PBEsol predicts that ordered PbTe$_{0.875}$Se$_{0.125}$ (Fmm2, #42) has a formation energy referenced to the Cmcm phases of PbTe and PbSe of 4.863 meV atom⁻¹.